DFT results

At the binary-encounter-Bethe (BEB) theory on Hartree-Fock orbitals with an ωB97M-V threshold level, gaseous GaHMeCl (name: chlorohydrido(methyl)gallium) (remark: not checked against measurements) shows a total electron-impact ionization cross section at 12 eV of 0.183 Å², a total electron-impact ionization cross section at 15 eV of 1.23 Å², a total electron-impact ionization cross section at 20 eV of 3.53 Å², a total electron-impact ionization cross section at 30 eV of 6.53 Å², a total electron-impact ionization cross section at 50 eV of 8.93 Å² and a total electron-impact ionization cross section at 70 eV of 9.39 Å².
At the harmonic transition-state theory on rev-vdW-DF2 level, the reaction RuF* → Ru* + F* on Ru(0001) precovered with 7.9 SiF per nm² (1.02 nm² cell) (remark: this method missed its lab check on clean surfaces' barriers; the layer has a lower arrangement that the search missed; the barrier may be too high, as the path starts above the reactants' lowest state; counts from the reactant's rearranged layer; the top may be too high, as its layer is in a higher form than the reactant's; the search may have missed a lower arrangement of the layer; a lower path, on which other bonds change too, may exist) shows a log10 of the backward rate constant in s⁻¹ (300 °C, per site at unit coverages) of -3.5.
At the HISS level, a missing Hf atom in monoclinic HfO₂ in P2₁/c, no. 14 (net spin 1 μB at charge -3 and 0 μB at charge -4) (remark: one charge is never the lowest (negative U); the host also self-traps holes; such barriers missed their lab check, and real ones can be far lower) shows a Marcus capture barrier (hole capture at charge -4) of 0.11 eV.
According to optB88-vdW//r2SCAN+rVV10, Mo(CO)6 adsorbed on a full inhibitor layer of trimethoxy(phenyl)silane (bound by SiPh(OMe)3 + H* → SiC8H11O2* + CH4O; 2.1 per nm²), less one molecule per cell, on amorphous SiO₂ surface bearing 4.1 OH groups per nm² (1.45 nm² cell) (remark: not checked against measurements; one patch of a glass that a learned potential made; the reference layer relaxed to a lower form; the slab has a lower form) has a molecular adsorption energy (negative if bound) of -0.96 eV.
At the DFT (r2SCAN) level, an O atom (bonded to 3 In and 1 Zn at 2.03 to 2.18 Å) in amorphous In-Zn oxide (In:Zn = 5:1) (defect-free, quenched sample 2) (remark: such values missed their lab check; a learned potential made the glass) shows a quadrupole coupling C_Q of ¹⁷O of -1.43 MHz and a field-gradient asymmetry η of 0.44.
At the r2SCAN+rVV10 level, the band of the scissor of GeH2 bonded to two Si (one mode per cell) at the reacting site before the step H* + H* → H2(g) (with one atom from each of two neighbouring top atoms that aren't dimerised (SiH-H and GeH-H); each site atom also has an outer H) on H-covered Si(001)-2×1 (2.4 nm² cell) shows a harmonic wavenumber of 844 cm-1 and a harmonic wavenumber with D in place of H of 601 cm-1.
According to DFT (r2SCAN), substitutional N at the O site in amorphous InGaZnO₄ quenched at 3 K/ps (remark: a learned potential made the glass; not checked against measurements, and a related check on crystals missed; a single hole may be bound too weakly) has a standard deviation over sites of the effective correlation energy U of 0.42 eV.
According to DFT (r2SCAN), an O atom (bonded to 2 In and 2 Zn; 3.12 Å from the defect) at an O vacancy holding one H (charge -1; as H on metal; the missing O was bonded to 1 In and 3 Zn; nearest metals Zn at 1.5 Å, Zn at 1.8 Å, In at 2.0 Å, Zn at 2.5 Å and Zn at 3.1 Å) in amorphous In-Zn oxide (In:Zn = 1:3) (remark: not checked against measurements; a learned potential made the glass; it may ionize in a larger cell; metals trap two of the electrons, and in HSE06 such forms are almost never as stable as charge +1; without the cell's charged background, about 0.2 eV higher per unit of positive charge; with the core hole its sign may differ) has an initial-state O 1s binding-energy shift (relative to its element's mean in the defect-free film) of -0.19 eV and an initial-state O 1s binding-energy shift (relative to the same atom without the defect) of -0.07 eV.
At the r2SCAN+rVV10 on rescaled PBEsol geometries level, the (4 3 -1) surface of RuAl in Pm-3m (unreconstructed, vicinal to (110)) (remark: not checked against measurements; run without spin, though a magnetic state lies lower) shows a work function of 4.76 eV.
At the ωB97M-V//ωB97X-D3(BJ) level, gaseous CoO(OH) (name: hydroxooxocobalt) shows a Co 3d share of the extra electron's orbital in the relaxed anion of 52 %, a Co 4s share of the extra electron's orbital in the relaxed anion of 39 %, a O 2p share of the extra electron's orbital in the relaxed anion of 8 % and a root-mean-square radius of the extra electron's orbital in the relaxed anion of 1.3 Å.
At the scalar-relativistic ωB97M-V level, an isolated pair of neutral Ru and Xe atoms (lowest electronic state found, head-on collision, by centre-of-mass energy) (remark: not checked against measurements) shows a distance of closest approach (at 1 eV) of 2.251 Å, a distance of closest approach (at 3 eV) of 2.047 Å, a distance of closest approach (at 10 eV) of 1.789 Å, a distance of closest approach (at 30 eV) of 1.530 Å, a distance of closest approach (at 100 eV) of 1.240 Å and a distance of closest approach (at 300 eV) of 0.979 Å.
At the HSE06 on r2SCAN geometries level, a Zn atom (bonded to 4 O; 3.29 Å from the defect) at an O vacancy (charge 0; the missing O was bonded to 1 In and 3 Zn; nearest metals In at 1.2 Å, Zn at 2.0 Å, Zn at 2.4 Å, Zn at 2.8 Å and Zn at 3.3 Å) in amorphous oxide with a metal composition of In:Ga:Zn = 3:1:1 (remark: such values missed their lab check; a learned potential made the glass) shows a quadrupole coupling C_Q of ⁶⁷Zn of -18.5 MHz.
At the HSE06 on r2SCAN geometries level, an O atom (neighbours Ga at 1.88 Å (which has 3 O), Ga at 1.88 Å (5 O), Zn at 2.32 Å (5 O), In at 2.51 Å (5 O); 3.17 Å from the defect) at an O vacancy (charge +1; the missing O was bonded to 1 In and 2 Ga; nearest metals Ga at 1.6 Å, Ga at 2.0 Å, In at 2.5 Å, Zn at 3.4 Å and Zn at 3.5 Å) in amorphous In-Ga-Zn oxide (In:Ga:Zn = 2:1:2) (remark: not checked against measurements; a learned potential made the glass; the structure isn't a minimum in HSE06; it may ionize in a larger cell; this form is never the stable one in HSE06) shows an isotropic ¹⁷O hyperfine coupling of -33.6 MHz, a principal ¹⁷O hyperfine value (smallest in size) of -22.7 MHz, a principal ¹⁷O hyperfine value (middle in size) of -23.2 MHz and a principal ¹⁷O hyperfine value (largest in size) of -54.8 MHz.
At the ωB97M-V//ωB97X-D3(BJ) level, the gas-phase dissociative electron attachment e⁻ + Si(nPr)F2 → SiF2⁻ + nPr (remark: not checked against measurements) shows a thermochemical threshold energy at 0 K of 1.26 eV.
At the LAK on r2SCAN geometries level, an O atom (bonded to 2 Ga and 1 Zn; 3.78 Å from the defect) at an O vacancy holding one H (charge +1; as H on metal; the missing O was bonded to 3 Ga; nearest metals Ga at 1.7 Å, Ga at 1.9 Å, Ga at 2.0 Å, Zn at 3.5 Å and Zn at 3.5 Å) in amorphous oxide with a metal composition of In:Ga:Zn = 1:3:2 (remark: such values missed their lab check; a learned potential made the glass) shows a quadrupole coupling C_Q of ¹⁷O of 5.07 MHz.
At the DFT (r2SCAN) level, F-43m GaAs containing 8.1×10²⁰ cm⁻³ of C_Ga defects (3.7% of Ga sites) (periodic array of neutral dopants, at the undoped r2SCAN lattice, no spin-orbit coupling) (remark: not checked against measurements; the conduction band edge is ill-defined) shows a shift on doping of the lowest level into which the conduction band edge splits of -1.070 eV, a spectral weight of the lowest level into which the conduction band edge splits of 25 %, a shift on doping of the second-lowest level into which the conduction band edge splits of 0.177 eV and a spectral weight of the second-lowest level into which the conduction band edge splits of 70 %.
According to DFT (r2SCAN), a free-standing 0.64 nm thick (110) film of IrAl in Pm-3m (3 atomic layers, with 7.9 Cl atoms/nm² adsorbed in an ordered layer on the top face) (remark: this method missed its lab check on elements' work functions) has a work function (mean of the top and bottom faces) of 5.20 eV.
At the DFT (r2SCAN) level, a freestanding 0.73 nm thick membrane with (100) surface orientation, made of cubic RuSi in Pm-3m, no. 221 (5 atomic layers, both faces Si-terminated, 300 K, current along [010]) (remark: not checked against measurements; magnetic here, unlike the bulk, perhaps spuriously) shows a ballistic conductance per width of 5.92 G₀/nm, a ballistic conductance per cross-sectional area of 0.629 ×10¹⁵ S/m², a ratio to the bulk's ballistic conductance per area of 1.45, a ratio to the bulk's conductivity (at the same constant relaxation time) of 0.637 and a share of the ballistic conductance in the majority spin channel of 43 %.
According to DFT (r2SCAN), interstitial H at the coincidence interface of Si-terminated CoSi2(111) with N-terminated wurtzite AlN(000-1) (one solute atom per 1.10 nm², matched at 9:13 surface cells, rotated by 13.9°, AlN strained by 0.7% and 0.7%) (remark: not checked against measurements; an idealized interface, with no sites tried inside the AlN) has a segregation energy from an interstitial site in bulk CoSi2 (negative if bound) (most stable site) of -1.24 eV.
According to HSE06 at r2SCAN's lattice, interstitial N in β-Si3N4 in P63/m (charge 0, C1 but nearly Cs symmetry, local vibrational mode: the 2nd highest of 2, an asymmetric Si-N-Si stretch, in a phonon gap) (remark: its lab check passed, but had no case like this) has a harmonic wavenumber of 833 cm-1.
According to r2SCAN+rVV10, t-Hf₀.₅Zr₀.₅O₂ (space group P42/nmc) co-doped with 3.12% Y and 3.12% Ga on cation sites plus 1.56% compensating V_O per O site (stress-free, one quasi-random Hf15Zr15YGaO63 cell) (remark: not checked against measurements) has a shortest edge of the pseudocubic cell of 5.074 Å, a middle edge of the pseudocubic cell of 5.079 Å and a longest edge of the pseudocubic cell of 5.185 Å.
According to DFT (r2SCAN), V_O defect in the interface region of a-HfO₂ on a-In₃GaZn₂O₈ (2.8 Å into the amorphous In3GaZn2O8 from interface 2, total charge +2, reaction: H in the O vacancy + H on a nearby anion → the vacancy + H2) (remark: one path at one site in one model; the reactants have a lower arrangement; not checked against measurements) has a forward barrier of 0.54 eV and a reaction energy (final less initial state) of 0.47 eV.
At the r2SCAN+rVV10 level, the reaction MoO2Cl2 → MoOCl2* + O* at a full inhibitor layer of acetic acid (bound by AcOH → C2H3O2* + ½ H2; 7.4 per nm²) on clean (110) surface of tungsten (1.48 nm² cell) (remark: not checked against measurements; the inhibitors move aside, over an unknown barrier) shows a reaction energy (from the separated reactants to the adsorbed products) of 0.53 eV.
At the ωB97M-V//r2SCAN+rVV10 level, the reaction AsH3(g) → AsH2* + H* (dissociative adsorption; AsH2 goes to the Ga atom and H to the N atom) at two bonded surface atoms (bare Ga and bare N) on clean GaN(10-10) surface (1.32 nm² cell) (remark: r2SCAN+rVV10 missed its lab check on barriers; a higher saddle may lie on the way) shows an activation barrier (from the adsorbed state) of 0.92 eV, a transition-state energy (relative to the separated reactants) of 0.06 eV and a reverse barrier of 2.67 eV.
At the rev-vdW-DF2 level, Mo(NH)Cl₃* + H* → Mo(NH)Cl₂* + HCl* on the Mo/N-terminated β-Mo₂N(001) surface (remark: this method missed its lab check; the program warned about an electronic state; the saddle is mainly another motion than the bond's breaking) shows an activation barrier from the separately adsorbed reactants of 2.72 eV.
According to DFT (r2SCAN), B at the Rh(111)/bcc Ta(110) coincidence interface (one solute atom per 0.75 nm², matched at 6:5 surface cells, rotated by 19.5°, Ta strained by -0.4% and -2.4%) (remark: this method missed its lab check; an idealized interface, with no sites tried inside the Ta; the host has moments that may be an artifact; the conductor would break within itself first) has a Rice-Wang change in the work of separation per solute atom (negative if embrittling) (solute on the Rh fracture surface) of -0.09 eV and a change in the work of separation per area (solute on the Rh fracture surface) of -0.02 J/m².
At the rev-vdW-DF2//r2SCAN+rVV10 level, the reaction HfCl4 → HfCl4* (between the inhibitors) at a full inhibitor layer of (dimethylamino)trimethylsilane (bound by SiMe3(NMe2) → SiC5H14N* + ½ H2; 2.0 per nm²) on clean (110) surface of molybdenum (1.54 nm² cell) (remark: not checked against measurements; the inhibitors move aside, over an unknown barrier) shows a reaction energy (from the separated reactants to the adsorbed products) of -1.45 eV.
According to ωB97M-V//ωB97X-D3(BJ), the gas-phase dissociative electron attachment e⁻ + SiPhCl2 → SiPhCl + Cl⁻ (remark: not checked against measurements) has a thermochemical threshold energy at 0 K of -0.45 eV.
According to DD-r2SCAN, a Pd substitutional on Si in zincblende Si₀.₅Ge₀.₅ (an ordered alloy, net spin 1 μB at charge +1 and 0 μB at charge 0) (remark: the same atoms are lower as another defect; the spin is unsure; such values missed their lab check) has a vertical emission energy if radiative (electron capture at charge +1) of 0.73 eV, a vertical photoionization energy (electron release from charge 0) of 0.96 eV, a vertical emission energy if radiative (hole capture at charge 0) of 0.14 eV and a vertical photoionization energy (hole release from charge +1) of 0.36 eV.
At the PBEsol on rescaled r2SCAN geometries level, a freestanding 0.69 nm thick membrane with (100) surface orientation, made of tetragonal NbAs in I4₁md, no. 109 (4 atomic layers, with 2.4 H atoms/nm² adsorbed in an ordered layer on the top face, 300 K, current along [010]) (remark: not checked against measurements; a slightly lower magnetic state may exist; for the clean film: a slightly lower magnetic state may exist) shows a ratio to the clean film's ballistic conductance (along the same crystal direction) of 0.783.
At the ωB97X-D3(BJ) level, gaseous Fe(O2CH)2⁻ (quartet, rearranged, anion of: bis(formato)iron) shows a Hirshfeld charge on the Fe atom of 0.11 e and a Hirshfeld spin population on the Fe atom of 2.91.
According to r2SCAN-D4//ωB97X-D3(BJ), the gas-phase dissociative ionization e⁻ + SnCl2(OMe) → SnCl2⁺ + OCH3 + 2 e⁻ (remark: not checked against measurements) has a thermochemical threshold energy at 0 K of 11.14 eV.